We ran r2SCAN meta-GGA on substitutional Mn at the Al site of the Σ5 (310)[001] symmetric tilt grain boundary in CsCl-type NiAl (site of lowest segregation energy, one solute atom per 0.78 nm²) and found that its nearest Ni neighbor distance of the Mn solute is 2.64 Å, its nearest Al neighbor distance of the Mn solute is 2.85 Å, its local magnetic moment of the Mn solute from Hirshfeld analysis is 3.92 Bohr magnetons and its Voronoi polyhedral volume of the Mn solute atom is 14.2 Å³.

When Mn-for-Ni substitution at the coincidence-site-lattice interface of NiAl(110) with O-terminated α-quartz SiO₂(0001) (lowest-energy site, one solute atom per 1.74 nm², 15:8 surface unit cell match, twist angle 30°, SiO₂ strain 2.9% and 0.8%) is calculated with r2SCAN meta-GGA (remark: an idealized interface, with no sites tried inside the SiO2; the partner has distorted), the nearest Ni neighbor distance of the Mn solute is 2.49 Å, the nearest Al neighbor distance of the Mn solute is 2.72 Å, the nearest O neighbor distance of the Mn solute is 3.14 Å, the Bader charge of the Mn solute is 0.58 e, the local magnetic moment of the Mn solute from Hirshfeld analysis is 4.08 Bohr magnetons and the Voronoi polyhedral volume of the Mn solute atom is 16.7 Å³.